Calculated properties

RbTaSe2 in P-6m2 | GGA-PBEsol | Debye temperature ΘD from the average sound velocity 261.2 K
C₂HfTi₂ in R3̄m, no. 166 | LAK | density of states within about 0.2 eV of the Fermi energy 0.575 states/eV per atom
Cu2CdGeSTe3 in Cm | GGA-PBEsol (remark: without LO-TO splitting) | highest optical phonon frequency at Γ 310 1/cm
AgPt₂Sc in P4/mmm, no. 123 | GGA-PBEsol | formation enthalpy -0.73 eV atom⁻¹
Ba₂Br₂MgS₂ in I4/mmm, no. 139, +2% biaxial strain in the (100) plane | GGA-PBEsol | ε(0) 16.9
K5H4F in R-3m, +2.4% shear strain between [0001] and [11-20] | r2SCAN+D3(BJ) | total energy per atom referenced to zero strain 0.574 meV/atom | τ 0.364 GPa
Sc2Si in P4/nmm | r²SCAN | phonon-limited basal-plane resistivity at 300 K 56.27 μΩ cm | phonon-limited resistivity along the c axis at 300 K 64.48 μΩ cm | e-ph coupling constant 0.225 | conduction-electron mean free path at 300 K 4.527 nm
GaLi₂Te₄Tl in I4̄, no. 82 | PBEsol+D3 | calculated band gap Eg 0.98 eV
Al₂In₃P₂Sb₃ in R3m, no. 160 | SOGGA11 | formation enthalpy -0.11 eV atom⁻¹
C₃Ta₅Zr in P3m1, no. 156 | r2SCAN-L | density of states within about 0.2 eV of the Fermi energy 0.417 states/eV per atom
CuIn₂Pd₃ in P4/mmm, no. 123 | r²SCAN | average volume per atom 16.0 A^3/atom
ordered Rb₀.₅K₁.₅S in P4̄m2, no. 115 | GGA-PBEsol | Debye temperature ΘD from the average sound velocity 211.0 K
S₃SeTeZn₅ in Cm, no. 8 | r²SCAN | average volume per atom 21.8 A^3/atom
Au₂CaSrZn in Imm2, no. 44, +2% uniaxial strain along [001], other dimensions held | GGA-PBEsol | density of states within about 0.2 eV of the Fermi energy 0.460 states/eV per atom | total energy per atom referenced to zero strain 2.381 meV/atom | σ (uniaxial, tension positive) 1.542 GPa
Se in C2/m | LDA | lowest zone-centre optic mode frequency (negative when imaginary) -38.87 1/cm
In₆N₈SiZn in P4̄2m, no. 111 | r2SCAN+D3(BJ)-ATM (remark: doubtful: the gap is so narrow that the bands may be inverted) | conduction-band effective mass 0.05 m_0
TaRh3 in P63/mmc | LDA | calculated band gap Eg 0.00 eV
BaAg2HfSe3S in P1 | PET-OMat-S+D3(BJ) (machine-learned potential) | bulk modulus 36 GPa
InO₇TaY₂ in Ama2, no. 40 | GGA-PBEsol | bulk modulus 147 GPa
Al₃As₂InP₂ in P3m1, no. 156 | r2SCAN+D3(BJ) | calculated lowest direct bandgap 2.107 eV
HfO₈Sn₃ in P4̄m2, no. 115, -0.5% uniaxial strain along [001] | SevenNet-l3i5+D3(BJ) (machine-learned potential) | average volume per atom 14.0 A^3/atom
FeLa₂NaO₆ in R3̄, no. 148 | MACE-MPA-0 (machine-learned potential) (remark: without LO-TO splitting) | highest optical phonon frequency at Γ 481 1/cm
Al₃As₂B₂P₃ in R3m, no. 160 | MACE-MPA-0 (machine-learned potential) | elastic constant C44 37.28 GPa | Voigt-Reuss-Hill Poisson ratio ν_VRH 0.314 | Vickers hardness (empirical model) 6.272 GPa | isotropic aggregate VP 6.940 km/s | shear sound speed (polycrystalline) 3.617 km/s | Debye temperature ΘD from the average sound velocity 459.2 K
CdPb₂S₃ in Immm, no. 71, +4.5% biaxial strain in the (001) plane | optB88-vdW (remark: without LO-TO splitting) | highest optical phonon frequency at Γ 214 1/cm